First-principles data

NaClF4 (space group I-4m2) by DFT-r2SCAN => shortest Cl–F bond length 1.82 angstrom, shortest Na–F bond length 2.45 angstrom
Zr3ZnIn (space group P21/m) by DFT-r2SCAN => elastic constant C46 21.1 GPa
Mn2As3 (space group R-3c) by DFT-r2SCAN => mean atomic volume 18 Å^3/atom
CuIn5Se4S4 (space group P-42m) by r2SCAN+rVV10 shifted to the HSE06 gap => calculated absorption threshold measured from the band-gap energy 0.04 eV, photon energy hν at the 10 per micron onset of direct absorption 2.78 eV, direct-transition absorption coefficient α(589 nm) 4.4 per μm, limiting efficiency of a 0.5-micrometre-thick solar cell based on the direct absorption spectrum 31.8 %
Zr7As2P2 (space group Imm2) by DFT-r2SCAN => ε1 at 633 nm 0.69, absorptive part ε2 of the complex permittivity for 633 nm light 17
C8H8N2O2S4Zn (space group P-1) by r2SCAN+rVV10 => effective hole mass 11° away from the [101] direction 8.4 mₑ, effective hole mass 30° away from the [011] direction 9.7 mₑ, effective hole mass 24° away from the [110] direction 30 mₑ
YFeO3 (space group R-3c) by r2SCAN+U => calculated smallest direct gap 2.74 eV [observed: YFeO3 (Pnma): band gap = 2.58 eV]
Fe5Zn2Ga (space group I4/mmm) by DFT-r2SCAN => unscreened free-carrier plasma energy ħω_p 4.89 eV, lowest plasmon excitation energy 16.76 eV, Q_LSP (−ε′/ε″) at 633 nm 0.33, solar-weighted absorptance of an optically thick sample 35 %, luminous transmittance of a 10 nm thick film 24 %, spectral width of the hyperbolic regime 0.00 eV
BaCuAuP (space group P4/nmm) by DFT-r2SCAN => elastic constant C11 116 GPa, elastic constant C12 38.3 GPa, elastic constant C13 44.0 GPa, elastic constant C33 95.3 GPa, elastic constant C44 15.1 GPa, elastic constant C66 40.3 GPa
MnNbVSe4 (space group Cm) by DFT-r2SCAN => K0 61 GPa
Ti2Ni2RhIrAl2 (space group P-4m2) by DFT-r2SCAN => first-order pressure coefficient of the electronic gap -0.1 meV/GPa, calculated ∂Eg/∂(ln V) 0.01 eV, calculated volume deformation potential of the minimum direct band gap 0.21 eV, volume dependence of the magnetic moment, ∂ln m/∂ln V 0.93, K 200 GPa
Bi2FeGaO6 (space group Cm) by GW (G₀W₀@r2SCAN) => calculated smallest direct gap 3.31 eV, Z factor at the valence band edge 0.73, quasiparticle renormalization factor Z at the CBM 0.79
RbNiPaTe4 (space group P21/m) by DFT-r2SCAN => spin-wave exchange stiffness D 185 meV Å², exchange stiffness 0.09 pJ/m
Ba2AgAu4Ga3 (space group P-4m2) by DFT-r2SCAN => ρλ along the worst axis 27.7 ×10⁻¹⁶ Ω m²
Mg2Ni2In (space group C2/c) by DFT-r2SCAN => magnesium electric field gradient (Vzz) 1.09 ×10²¹ V/m², EFG asymmetry parameter η at the Mg site 0.60, size of the Mg NMR quadrupolar coupling CQ 5.23 MHz, highest ν_NQR(Mg) 1.48 MHz, nickel electric field gradient (Vzz) -1.26 ×10²¹ V/m², EFG asymmetry parameter η at the Ni site 0.51
Y2Ru3Ga5 (space group Ibam), ruthenium-99 Mössbauer spectra by DFT-r2SCAN => average Mössbauer isomer shift (IS) referenced to ruthenium metal -0.36 mm/s
ordered Ta0.4375Nb0.5625 (space group Pm-3m) by DFT-r2SCAN => imaginary part of the interband dielectric function at 0.5 eV 11, imaginary part of the interband dielectric function at 0.75 eV 5.9, imaginary part of the interband dielectric function at 1 eV 6.9, imaginary part of the interband dielectric function at 1.25 eV 8.9, imaginary part of the interband dielectric function at 1.5 eV 9.5, imaginary part of the interband dielectric function at 2 eV 10
Cs4Li2BiSb (space group P-6m2) by r2SCAN shifted to the HSE06 gap + spin-orbit coupling => calculated absorption threshold measured from the band-gap energy 0.44 eV, photon energy hν at the 10 per micron onset of direct absorption 1.53 eV, direct-transition absorption coefficient α(589 nm) 25 per μm, limiting efficiency of a 0.5-micrometre-thick solar cell based on the direct absorption spectrum 16.2 %
Ti2FeAl2 (space group I41/amd) by DFT-r2SCAN => imaginary part of the interband dielectric function at 0.5 eV 41, imaginary part of the interband dielectric function at 0.75 eV 41, imaginary part of the interband dielectric function at 1 eV 40, imaginary part of the interband dielectric function at 1.25 eV 38, imaginary part of the interband dielectric function at 1.5 eV 36, imaginary part of the interband dielectric function at 2 eV 26
Hf2TiAu (space group P4/mmm) by DFT-r2SCAN => average Bader charge of Hf 0.39 e, average Bader charge of Ti 0.63 e, average Bader charge of Au -1.42 e
YCu3Rh4O12 (space group Im-3) by r2SCAN+U => n(Y 4d) per atom summed over filled states 1.1, centroid of the occupied Y 4d PDOS (EF = 0) -4.16 eV, n(Cu 3d) per atom summed over filled states 9.2, centroid of the occupied Cu 3d PDOS (EF = 0) -3.83 eV, n(Rh 4d) per atom summed over filled states 7.0, centroid of the occupied Rh 4d PDOS (EF = 0) -3.38 eV
SrGa2Al2 (space group I4/mmm) by DFT-r2SCAN => mean atomic volume 21 Å^3/atom
Ga2(HPO3)3·4H2O (space group P21) by DFT-r2SCAN => elastic constant C11 50.5 GPa, elastic constant C12 17.5 GPa, elastic constant C13 21.3 GPa, elastic constant C22 92.7 GPa, elastic constant C23 25.8 GPa, elastic constant C33 27.4 GPa
Mg9AgIn2 (space group P4/mmm) by DFT-r2SCAN => 450 nm reflectance 82 %, 550 nm reflectance 84 %, 633 nm reflectance 87 %, 650 nm reflectance 87 %
NaYb(BH4)4 (space group C2/c) by r2SCAN shifted to the HSE06 gap => RI (long-wavelength limit) 1.50, high-frequency relative permittivity 2.25, optical constant n at 589 nm 1.51, Δn (long-wavelength limit) 0.008, birefringence at 589 nm 0.009, νd 59
NiAu5In4 (space group C2/m) by DFT-r2SCAN => Fermi-level DOS including spin-orbit effects 0.37 per eV per atom
Rb3Li2UCl9 (space group P-3m1) by r2SCAN+U => net magnetization 0.055 T
C15H13Br2ClN2O3 (space group P-1) by r2SCAN+rVV10 => mean atomic volume 11 Å^3/atom
Sc4Mg3Pd (space group P4/mmm) by DFT-r2SCAN => Fermi-level density of states 0.69 per eV per atom
RhIrCuSi (space group F-43m) by DFT-r2SCAN => unscreened free-carrier plasma energy ħω_p 5.86 eV, lowest plasmon excitation energy 20.65 eV, Q_LSP (−ε′/ε″) at 633 nm 0.03, solar-weighted absorptance of an optically thick sample 42 %, luminous transmittance of a 10 nm thick film 25 %, mean ε2 over 800–2500 nm (interband only, no Drude term) 20
K2CoPd2O6 (space group C2/m) by r2SCAN+U => magnetic moment 0.3 Bohr magnetons per atom
ordered Hf2NiSb0.5As0.5 (space group Pm) by DFT-r2SCAN => Fermi-level density of states 0.65 per eV per atom